DFT-PBEsol predicts that MnTiN (manganese titanium nitride) (No. 123) has a magnetic moment of 0.1 Bohr magnetons per atom. DFT-HSE06 gives KYbZnTa2N5 (No. 9) a magnetic moment of 0.0 Bohr magnetons per atom. DFT-r2SCAN predicts that SrCdAlF7 (P21/c) has a magnetic moment of 0.0 Bohr magnetons per atom. DFT-r2SCAN predicts that Cd7CoCr22S40 (cadmium cobalt chromium sulfide) (No. 5) has a magnetic moment of 0.9 Bohr magnetons per atom. r2SCAN+rVV10 predicts that GaCrMoTe4 (gallium chromium molybdenum telluride) (No. 12) (remark: the magnetic order is undecided) has a magnetic moment of 0.0 Bohr magnetons per atom. DFT-r2SCAN gives LaMg3N3 (lanthanum magnesium nitride) (No. 214) a magnetic moment of 0.0 Bohr magnetons per atom. r2SCAN+rVV10 predicts that Ni3FeV4Te8 (Pm) (remark: the magnetic order is undecided) has a magnetic moment of 0.0 Bohr magnetons per atom. DFT-r2SCAN predicts that Nb13B2N5 (P3) has a magnetic moment of 0.0 Bohr magnetons per atom. DFT-r2SCAN gives MgTa2N4 (magnesium tantalum nitride) (No. 8) a magnetic moment of 0.0 Bohr magnetons per atom. DFT-r2SCAN predicts that Cu2VO5 (copper vanadium oxide) (No. 15) has a magnetic moment of 0.0 Bohr magnetons per atom. DFT-r2SCAN gives Ba2MoS4 (barium molybdenum sulfide) (No. 62) a magnetic moment of 0.0 Bohr magnetons per atom. DFT-r2SCAN predicts that SrCaAgF5 (strontium calcium silver fluoride) (No. 129) has a magnetic moment of 0.0 Bohr magnetons per atom. DFT-r2SCAN predicts that SmCo4B4 (samarium cobalt boride) (No. 86) (remark: 4f moments left out; the magnetic order is undecided) has a magnetic moment of 0.0 Bohr magnetons per atom. r2SCAN+rVV10 gives Cu3SnS8 (R-3) a magnetic moment of 0.0 Bohr magnetons per atom. r2SCAN+rVV10 predicts that GeSb2Se7 (No. 14) has a magnetic moment of 0.0 Bohr magnetons per atom. DFT-HSE06 gives BaMgTe2 (barium magnesium telluride) (No. 122) a magnetic moment of 0.0 Bohr magnetons per atom. r2SCAN+U gives MgTi3O4 (C2/m) a magnetic moment of 0.0 Bohr magnetons per atom. r2SCAN+rVV10 gives Sb2SiS6 (No. 5) a magnetic moment of 0.0 Bohr magnetons per atom. DFT-r2SCAN gives Cr2GaN MAX phase a magnetic moment of 0.0 Bohr magnetons per atom. DFT-r2SCAN predicts that ZnNbN (Pnma) has a magnetic moment of 0.0 Bohr magnetons per atom. DFT-r2SCAN predicts that Ti7B10C2 (No. 187) has a magnetic moment of 0.0 Bohr magnetons per atom. DFT-r2SCAN predicts that CrTa2S2 (I4/mmm) has a magnetic moment of 0.0 Bohr magnetons per atom. DFT-r2SCAN predicts that intermetallic Sc2Re (No. 164) (remark: the magnetic order is undecided) has a magnetic moment of 0.0 Bohr magnetons per atom. r2SCAN+U+rVV10 gives Cu3H2Si4CO14 (P-1) (remark: the magnetic order is undecided) a magnetic moment of 0.0 Bohr magnetons per atom.